crystal  case  functional  remark  thermodynamic charge-state transition energy (0/-1) measured from the valence band top of amorphous InGaZn4O7 [eV]
Sc_Hf point defect close to the interface of amorphous HfO2 on amorphous InGaZn4O7  0.7 Å into the amorphous HfO2 from interface 1, at a site bonded to 5 O  HISS  one site in one model; a metastable level in HSE06; the same calculation in HSE06 missed its lab check  1.96
interstitial O near the interface of amorphous Al2O3 on amorphous InGaZn4O7  0.1 Å into the amorphous Al2O3 from interface 1, bonded to 2 O at charge +2, bonded to 2 Al + 3 Zn at charge -2  TASK  one site in one model; one charge is only metastable; the glass itself may hold the carrier; the defect moves or rebonds away from this site; not converged with the cell's size; the same calculation in HSE06 missed its lab check  -0.15